An O atom (neighbours Ga at 1.87 Å (which has 3 O), In at 2.12 Å (6 O), In at 2.21 Å (6 O); 3.26 Å from the defect) at an O vacancy holding one H (charge 0; as H on metal; the missing O was bonded to 2 Ga and 1 Zn; nearest metals Zn at 1.8 Å, Ga at 1.9 Å, Ga at 1.9 Å, Zn at 3.2 Å and In at 3.3 Å) in InGaZnO4 in the amorphous state was studied in HSE06 on r2SCAN geometries (remark: a learned potential made the glass; it may ionize in a larger cell; this form is never the stable one in HSE06), where its atomic s spin population ρs in the PAW sphere equals 0.007 electrons and its atomic p spin population (PAW sphere) equals 0.029 electrons.